At the PBEsol ΔSCF on r2SCAN geometries level, a substitutional nitrogen impurity at the oxygen site paired with a hydrogen interstitial (N$_{O}$–H$_{i}$) in alpha-tin monoxide (P4/nmm, #129) (charge 0, atom: Sn with 1 N at 2.18 Å and 3 O at 2.18 to 2.28 Å, 2.2 Å from the defect) (remark: such values missed their lab check, which had only other elements) shows a core-level Sn 3d binding-energy shift (relative to the perfect crystal) of -0.24 eV.